First-principles data

[GGA-PBEsol] monoclinic scandium yttrium nitride Sc4Y3N7 in C2/m, no. 12, Ca_Sc (site 2 of 2), 8.33% Ca substitution: calculated gap between filled and empty levels = 0.000 eV
[PBE+D3(BJ)] WMoS3Se in P3m1, P substituting for Se, 1 in 4: calculated widest gap near the Fermi level = 0.626 eV, calculated gap between filled and empty levels = 0.000 eV
[LDA] Hf2Nb4B5 in C2: density of states within about 0.4 eV of the Fermi level = 0.378 states/eV per atom
[GGA-PBEsol] smithsonite (ZnCO3), neutral Zn_C, 40-site supercell: mean outward shift of the defect site's first shell of neighbours = 0.472 Å, largest shift of a host atom = 0.472 Å